Calculated properties

Task: estimate the PBEsol (partly with r²SCAN force constants) + T-matrix and Boltzmann transport result for F on C's site in 4H-SiC (space group P63mc) (4H polytype, hexagonal (h) C site, charge -1, F relaxed off the site, no free-carrier scattering, averaged over directions) (remark: the same calculation in r2SCAN missed its lab check on dopants that give free carriers; the defect's scattering is probably a little low; rough, as it's largely extrapolated to long waves; from a small supercell, whose images affect the defect strongly).
Answer: lattice part of the thermal conductivity at room temperature with 1 × 10²¹ defects per cm³ 55.7 W/mK